r²SCAN predicts that Sc3AlN2 in P63/mmc, hexagonal has a net moment of 0.00 μB/atom. AMSET without the carriers' screening of phonons (r2SCAN's bands fitted to HSE06's, with spin-orbit coupling) gives Cu2Ga2Te3Se in C2, monoclinic a Seebeck coefficient with 10¹⁹ electrons per cm³ at 600 K by AMSET of -182 μV/K, a rate at which polar phonons scatter electrons in the pure crystal at 600 K of 19.1 per ps, a share of polar phonons in the pure crystal's scattering of electrons at 600 K of 88 % and a conductivity with 10¹⁹ electrons per cm³ at 600 K by AMSET of 412 S/cm. HSE06 predicts that Sr2Fe3O8 in P-1, triclinic (remark: without scattering by spins) has a lattice thermal conductivity along a at 300 K by the Boltzmann equation in HSE06 of 3.59 W/(m K), a lattice thermal conductivity along b at 300 K by the Boltzmann equation in HSE06 of 3.31 W/(m K), a lattice thermal conductivity along c at 300 K by the Boltzmann equation in HSE06 of 2.18 W/(m K), a mean lattice thermal conductivity with one isotope of each element at 300 K by the Boltzmann equation in HSE06 of 3.22 W/(m K) and a lattice thermal conductivity in its best direction at 300 K by the Boltzmann equation in HSE06 of 4.67 W/(m K). r²SCAN predicts that CaGe4O9 in C2, monoclinic has a lattice thermal conductivity along a at 300 K by the Boltzmann equation in r2SCAN of 4.15 W/(m K), a lattice thermal conductivity along b at 300 K by the Boltzmann equation in r2SCAN of 3.14 W/(m K), a lattice thermal conductivity along c at 300 K by the Boltzmann equation in r2SCAN of 7.67 W/(m K), a free path beyond which half of the heat is carried at 300 K by the Boltzmann equation in r2SCAN of 24.4 nm, a mean lattice thermal conductivity with one isotope of each element at 300 K by the Boltzmann equation in r2SCAN of 4.78 W/(m K) and a share of the heat-carrying phonons' scattering that is by four-phonon collisions at 300 K by the Boltzmann equation in r2SCAN of 5.3 %. r2SCAN+rVV10 predicts that stephanite (Ag5SbS4) has a net moment of 0.00 μB/atom. PBEsol with the coupling to phonons gives MoCoB2 in Pnma a Sommerfeld coefficient γ of 9.71 mJ/(mol K²). r²SCAN predicts that Tl2Pt3SnS6 in P-3m1, trigonal has a shear modulus of 20 GPa and a Young's modulus of 51 GPa. r2SCAN+rVV10 gives orthorhombic ZnSiN2 a density of 4.94 g/cm³, an energy above competing phases of -212 meV/atom and a cohesive energy of 5.05 eV/atom.